Ca2AuN in R-3m was studied in HLE16, where its calculated band gap equals 1.68 eV.

NiAs-type titanium monosulphide (-2.4% equibiaxial strain in (10$\bar{1}$0), other strain components zero) was studied in DFT (LDA) (remark: without LO-TO splitting), where its highest zone-center phonon equals 409 cm⁻¹.